First-principles data

Task: estimate the HSE06 (partly with r2SCAN force constants) + T-matrix and Boltzmann transport result for a H interstitial defect in ZnInGaO4 (indium gallium zinc oxide) (space group R3m) (ordered model, q = +1, n_def = 1×10²⁰ cm⁻³, T = 300 K, BTE-RTA without phonon-carrier scattering) (remark: the same calculation in r2SCAN missed its lab check on dopants that give free carriers; the defect's scattering is probably a little low; the real, disordered material conducts heat much less well; rough, as an atom is too loosely held to be harmonic).
Answer: phonon mean free path at 50% cumulative thermal conductivity 200 nm